compound, space group, case, method, remark, result
hexagonal Lu3NiPd2Pb3, #174, -, SevenNet-l3i5 (machine-learned potential), -, V/N 21.7 A^3/atom
rhombohedral Mg2Zn5O7, #166, -, AM05, -, calculated maximum bandgap in the neighbourhood of the Fermi energy 1.606 eV; calculated energy gap between occupied and unoccupied states 1.606 eV
rhombohedral ordered In0.4Al0.6P0.6Sb0.4, #160, "Mg incorporated on the In sublattice (next to 1 P and 3 Sb), 1 out of 8", HSE06, doubtful: it includes the strain energy of another functional's geometry, substitution energy -0.58 eV
orthorhombic Ca2In8Sn, #65, "Sc incorporated on the Ca sublattice, 1 out of 6", r²SCAN+SOC, doubtful: it includes the strain energy of another functional's geometry, substitution energy 0.19 eV